PBEsol+DMFT gives CoFeGa2 (C2/m, no. 12) a largest lasting moment of a d shell in the paramagnet of 0.549 μB, a largest instantaneous moment of a d shell of 1.800 μB and a mass enhancement of the quasiparticles of 1.653.